Calculated properties

KFeTi₂O₆ in C2/c was studied in r²SCAN+U shifted to the HSE06 gap, where its direct absorption onset at α = 1 μm⁻¹ equals 4.27 eV, its theoretical excess of the optical onset over the energy gap equals 0.07 eV, its direct absorption onset at α = 10 μm⁻¹ equals 4.47 eV, its absorption coefficient at 589 nm from direct transitions equals 0.00 per μm and its ideal PCE at 0.5 μm absorber thickness (direct transitions only) equals 0.0 %.
Within r2SCAN, Sr₂AgHfS₅ in Cmc2₁ is found to have a plasma frequency ωp of 1.43 eV, a root-mean-square Fermi velocity of 2.38 ×10⁵ m/s, a product of electrical resistivity ρ and carrier mean free path λ of 61.6 ×10⁻¹⁶ Ω m², a minimum plasma energy ħω_p of 0.31 eV, a maximum plasma frequency of 2.03 eV and a ρλ product along the best axis of 32.3 ×10⁻¹⁶ Ω m².
Within r²SCAN+U+rVV10, RbNaCuBr4 in P-1 is found to have a largest magnetic moment from the spin density integrated over an atomic sphere of 0.48 μB.
Within r²SCAN+U, ZnUSbO₆ in P3̄1c is found to have a conduction-band density-of-states effective mass of 2.2 m_e, an effective density of states for electrons at T = 300 K of 8.2e+19 cm⁻³, a CB1–CB2 separation within the CBM spin channel of 0.31 eV, a valence-band density-of-states effective mass of 24 m_e, a 300 K effective density of valence-band states NV of 2.9e+21 cm⁻³ and an energy separation to the next valence band of the same spin of 0.50 eV.